DFT results

Zirconium at the niobium position (Zr_Nb) in Mg3Nb6O11 [P-3m1] (1/12 substitution) was studied in r²SCAN, where its total magnetization of the cell equals 1 Bohr magnetons and its maximum local spin moment equals 0.094 Bohr magnetons.